Calculated properties

At the r2SCAN meta-GGA level, an O vacancy near the interface of SiO2 on Si(110) (0.1 Å into the Si from interface 1, total charge 0, reaction: Si-Si + H2 → Si-H + H-Si) (remark: one path at one site in one model; only H's modes are counted; not checked against measurements) shows a zero-point correction to the forward barrier (with hydrogen) of 0.032 eV, a zero-point correction to the forward barrier (with deuterium) of 0.022 eV, a zero-point correction to the reverse barrier (with hydrogen) of -0.070 eV, a zero-point correction to the reverse barrier (with deuterium) of -0.050 eV, a zero-point correction to the reaction energy (with hydrogen) of 0.102 eV and a zero-point correction to the reaction energy (with deuterium) of 0.072 eV. At the r2SCAN meta-GGA level, an O vacancy near the interface of amorphous HfO2 on amorphous SiO2 (model 2) (5.4 Å into the amorphous HfO2 from interface 1, total charge 0, reaction: among the atoms of the O vacancy + H2, a step that breaks Hf-H, Hf-H, Hf-H and Hf-O and forms Hf-H, Hf-H, Hf-O, Hf-H and Hf-O) (remark: one path at one site in one model; a more direct path may be much lower; only H's modes are counted, with one too many at the saddle; not checked against measurements) shows a zero-point correction to the forward barrier (with hydrogen) of -0.002 eV, a zero-point correction to the forward barrier (with deuterium) of -0.002 eV, a zero-point correction to the reverse barrier (with hydrogen) of -0.011 eV, a zero-point correction to the reverse barrier (with deuterium) of -0.008 eV, a zero-point correction to the reaction energy (with hydrogen) of 0.009 eV and a zero-point correction to the reaction energy (with deuterium) of 0.006 eV. At the r2SCAN meta-GGA level, an N dangling bond (backed by three Ga) near the interface of SiO2 on the polar faces of GaN (0.9 Å into the GaN from interface 2, the N face, (000-1), of GaN against SiO2, total charge 0, reaction: N-H → bare N + H on a nearby anion) (remark: one path at one site in one model; the products have a lower arrangement; only H's modes are counted, with one too many at the saddle; not checked against measurements) shows a zero-point correction to the forward barrier (with hydrogen) of -0.113 eV, a zero-point correction to the forward barrier (with deuterium) of -0.080 eV, a zero-point correction to the reverse barrier (with hydrogen) of -0.089 eV, a zero-point correction to the reverse barrier (with deuterium) of -0.063 eV, a zero-point correction to the reaction energy (with hydrogen) of -0.025 eV and a zero-point correction to the reaction energy (with deuterium) of -0.018 eV. At the rev-vdW-DF2 level, the splitting of surface-bound AlH$_2$(Me-amd) into AlH$_2$ and Me-amd adsorbates on the (111) face of copper (Me-amd: N,N'-dimethylacetamidinate) (remark: DFT didn't follow the whole path) shows a zero-point correction to the forward barrier of -0.05 eV. According to r2SCAN meta-GGA, an O vacancy near the interface of nitrided SiO2 on the polar faces of 4H-SiC (2.1 Å into the amorphous SiO2 from interface 1, the Si face, (0001), of 4H-SiC against nitrided SiO2, total charge 0, reaction: Si-Si + HF → Si-F + H-Si) (remark: one path at one site in one model; an end point may not be fully relaxed; only H's modes are counted; not checked against measurements) has a zero-point correction to the forward barrier (with hydrogen) of -0.150 eV, a zero-point correction to the forward barrier (with deuterium) of -0.106 eV, a zero-point correction to the reverse barrier (with hydrogen) of -0.107 eV, a zero-point correction to the reverse barrier (with deuterium) of -0.076 eV, a zero-point correction to the reaction energy (with hydrogen) of -0.043 eV and a zero-point correction to the reaction energy (with deuterium) of -0.031 eV. According to r2SCAN meta-GGA, near-interfacial V_O in an amorphous La$_2$O$_3$/HfO$_2$ bilayer, both layers amorphous (2.3 Å into the amorphous HfO2 from interface 1, total charge +1, reaction: H in the O vacancy → the vacancy + H on a nearby anion) (remark: one path at one site in one model; only H's modes are counted, with one too many at the saddle; not checked against measurements) has a zero-point correction to the forward barrier (with hydrogen) of 0.062 eV, a zero-point correction to the forward barrier (with deuterium) of 0.044 eV, a zero-point correction to the reverse barrier (with hydrogen) of -0.026 eV, a zero-point correction to the reverse barrier (with deuterium) of -0.019 eV, a zero-point correction to the reaction energy (with hydrogen) of 0.089 eV and a zero-point correction to the reaction energy (with deuterium) of 0.063 eV. According to r2SCAN meta-GGA, oxygen vacancy near the HfO$_2$/Ge(001) interface (0.4 Å into the amorphous HfO2 from interface 1, the upper (001) face of Ge against HfO2, total charge 0, reaction: the O vacancy + H2 → 2 H on its cations) (remark: one path at one site in one model; the bonds that change differ from those named; only H's modes are counted; not checked against measurements) has a zero-point correction to the forward barrier (with hydrogen) of -0.033 eV, a zero-point correction to the forward barrier (with deuterium) of -0.023 eV, a zero-point correction to the reverse barrier (with hydrogen) of -0.039 eV, a zero-point correction to the reverse barrier (with deuterium) of -0.028 eV, a zero-point correction to the reaction energy (with hydrogen) of 0.006 eV and a zero-point correction to the reaction energy (with deuterium) of 0.004 eV. At the r2SCAN+rVV10 level, an O vacancy near the interface of a-Al$_2$O$_3$ on ML MoS$_2$ (6.2 Å into the amorphous Al2O3 from interface 1, total charge 0, reaction: the O vacancy + H2 → 2 H on its cations) (remark: one path at one site in one model; may include a change elsewhere in the stack; the H2 is bound to the site; more than one step, with one saddle converged; only H's modes are counted; not checked against measurements) shows a zero-point correction to the forward barrier (with hydrogen) of -0.067 eV, a zero-point correction to the forward barrier (with deuterium) of -0.048 eV, a zero-point correction to the reverse barrier (with hydrogen) of -0.023 eV, a zero-point correction to the reverse barrier (with deuterium) of -0.016 eV, a zero-point correction to the reaction energy (with hydrogen) of -0.045 eV and a zero-point correction to the reaction energy (with deuterium) of -0.031 eV. According to r2SCAN meta-GGA, nitrogen vacancy near the interface of (0001)-oriented GaN with HfO$_2$ (1.5 Å into the GaN from interface 1, the Ga face, (0001), of GaN against HfO2, total charge +2, reaction: H in the N vacancy → the vacancy + H on a nearby anion) (remark: one path at one site in one model; an end point may not be fully relaxed; the reactants have a lower arrangement; the products have a lower arrangement; only H's modes are counted; not checked against measurements) has a zero-point correction to the forward barrier (with hydrogen) of -0.048 eV, a zero-point correction to the forward barrier (with deuterium) of -0.034 eV, a zero-point correction to the reverse barrier (with hydrogen) of -0.166 eV, a zero-point correction to the reverse barrier (with deuterium) of -0.118 eV, a zero-point correction to the reaction energy (with hydrogen) of 0.118 eV and a zero-point correction to the reaction energy (with deuterium) of 0.083 eV.